Simulation summary

WC run on CrRh4 (#87) finished: net magnetic moment μ = 0.30 Bohr magnetons per atom
r2SCAN run on Fe2Co3Sn (#164), on the lattice of Fe2Co3Ge finished: net magnetic moment μ = 1.80 Bohr magnetons per atom